First-principles data

At the r²SCAN level, LaCu2 [P6/mmm] shows a density of states within about 0.2 eV of the Fermi energy of 0.597 states/eV per atom and an average electron speed at the Fermi level of 5.623 10⁵ m/s. According to PBE+U, tetragonal Fe4GdAs2 [P42/mnm] has a highest spin magnetic moment among all atomic sites of 6.970 Bohr magnetons.